Calculated properties

Compound	Case	Theory	Remark	Bader charge of the Ca atom (in the top atomic layer) [e]	Bader charge of the Ca atom (in the second atomic layer) [e]	Bader charge of the Ca atom (in the third atomic layer) [e]	Bader charge of the Ca atom (in the fourth atomic layer) [e]
pristine (11-20) facet of AlN	neutral Ca atom on Al's site, cell area 1.07 nm²	r2SCAN+rVV10	includes a rearrangement of the surface; charges from the smooth valence density	1.53	1.45	1.42	1.41